GeSi5N8 in I-4, No. 82 (+1.5% biaxial strain in the (100) plane) was studied in r2SCAN (remark: without LO-TO splitting), where its highest optical phonon frequency at Γ equals 939 cm⁻¹.